First-principles data

1. Al2Cu (I4/mcm), Cr_Al: r²SCAN (remark: not checked against measurements) formation energy relative to the most stable Cr site in the extreme Cu-rich limit, where a native defect has zero formation energy 0.00 eV, formation energy relative to the most stable Cr site in the extreme Al-rich limit, where a native defect has zero formation energy 0.34 eV, relative formation energy of Cr (most stable site = 0) at chemical potentials midway between the two limits 0.00 eV
2. RuAl (Pm-3m), Cr on Ru's site: r²SCAN (remark: not checked against measurements) formation energy relative to the most stable Cr site in the extreme Ru-rich limit, where a native defect has zero formation energy 1.21 eV, formation energy relative to the most stable Cr site in the extreme Al-rich limit, where a native defect has zero formation energy 0.00 eV, relative formation energy of Cr (most stable site = 0) at chemical potentials midway between the two limits 0.27 eV